Calculated properties

We ran rev-vdW-DF2 on the SiH₄ adsorbate on the Si termination of NbSi₂(101̄2) with an existing N(CH₃)₂ adlayer (3.9 N(CH₃)₂ nm⁻²) (1.53 nm² cell) (remark: the layer rearranges into a higher form than its reference, and a lower one may exist; it may split as it lands) and found that its net Bader charge of the adsorbate is -0.60 e, its adsorbate-induced work function change is 0.08 eV and its highest adsorbate normal-mode frequency (harmonic approximation) is 2072 cm-1. When CHOH* on CO-precovered Ir(111), 3.9 CO nm⁻² (1.03 nm² cell) is calculated with rev-vdW-DF2, the net Bader charge of the adsorbate is 0.13 e, the adsorbate-induced work function change is -0.24 eV and the highest adsorbate normal-mode frequency (harmonic approximation) is 3256 cm-1. We ran rev-vdW-DF2 on MoO₂Br on Si-precovered (17.7 nm⁻²), Si-terminated Mo₃Si(110) (1.35 nm² cell) (remark: the surface itself rearranges; the search may have missed a lower arrangement of the layer) and found that its net Bader charge of the adsorbate is -2.41 e, its adsorbate-induced work function change is 0.30 eV and its highest adsorbate normal-mode frequency (harmonic approximation) is 667 cm-1. When HCOOH* on CH₃-precovered Ru(0001), 5.9 CH₃ nm⁻² (1.02 nm² cell) is calculated with rev-vdW-DF2, the net Bader charge of the adsorbate is -0.13 e, the adsorbate-induced work function change is -0.01 eV and the highest adsorbate normal-mode frequency (harmonic approximation) is 2978 cm-1. When SiH₃CH₃ adsorbed on the mixed nickel/silicon-terminated (111) face of NiSi already covered with 2.6 PF₃ species per square nanometer (1.16 nm² cell) is calculated with rev-vdW-DF2, the net Bader charge of the adsorbate is 0.08 e, the adsorbate-induced work function change is -0.52 eV and the highest adsorbate normal-mode frequency (harmonic approximation) is 3057 cm-1. When RuO₄(ads) on freestanding ML-WS₂ (coverage 0.72 per nm², intact) is calculated with r2SCAN+rVV10, the net Bader charge of the adsorbate is -0.09 e and the adsorption-induced vacuum level shift is 0.10 eV.